DFT results

| Crystal | Symmetry | System | Theory | Remark | Highest Γ-point phonon frequency [1/cm] |
|---|---|---|---|---|---|
| Na2MnF6 | P-31m | - | DFT-PBEsol | without LO-TO splitting | 592 |
| orthorhombic Au4CuGa | Cmmm | - | DFT-PBEsol | without LO-TO splitting | 182 |
| cubic ordered MnSe0.75S0.25 | P-43m | - | DFT-r2SCAN | not the ground state; without LO-TO splitting | 265 |
| tetragonal KGaS2 (potassium thiogallate) | I-42d | - | DFT-PBEsol | without LO-TO splitting | 370 |
| C6H6N2O2Te | P-1 | at 2 GPa | r²SCAN+D3(BJ) | without LO-TO splitting | 3463 |
| cubic V3PdN | Pm-3m | - | MACE-MPA-0 (machine-learned potential) | without LO-TO splitting | 517 |
| orthorhombic Ni2In | Cmcm | - | PET-OMat-S (machine-learned potential) | without LO-TO splitting | 227 |
| triclinic C32H34N2O2S2 | P-1 | P = 4.5 GPa | HSE06+D3(BJ) | without LO-TO splitting | 3306 |
| trigonal Sr5PbSe6 | P-31m | - | PET-MAD-S 1.6 (machine-learned potential) | without LO-TO splitting | 179 |
| tetragonal Co4Cu5 | I4/mmm | - | SevenNet-0 (machine-learned potential) | without LO-TO splitting | 265 |
| tetragonal Hf5MnCo4 | P4/mmm | - | PET-OMat-S (machine-learned potential) | without LO-TO splitting | 233 |
| orthorhombic MnFe8Pt2Ni | Pmm2 | - | PET-OMat-S (machine-learned potential) | without LO-TO splitting | 260 |